Task: estimate the rev-vdW-DF2 result for Zr₄S₅Se₂Te (P3m1) (under 6 GPa).
Answer: average volume per atom 21.2 Å3/atom

Q: What does OFR2 give for Au₂Lu (P6/mmm) (uniaxially strained by +2.4% along [0001])?
A: The average volume per atom is 20.4 Å3/atom.